GGA-PBE gives a two-dimensional crystal of HfS2 an electron affinity of 5.11 eV. LDA (VWN) predicts that Mn2GaAlGe2 in P4mm (-2.4% biaxial strain in the (110) plane) has a density of states at the Fermi level of 0.797 states/eV per atom, a spin polarisation near the Fermi level of -70.13 % and a largest spin moment on one atom of 1.504 μB. GGA-PBEsol gives SnBaS2 in P2_1/c, No. 14 a lowest optical phonon at the zone centre (negative if imaginary) of 23.64 cm⁻¹, a mean electronic relative permittivity of 7.783 and a long-wavelength refractive index (mean over directions) of 2.790. LDA predicts that ScGa5N6 in P3m1, No. 156 has a mean electron effective mass of 0.20 electron masses.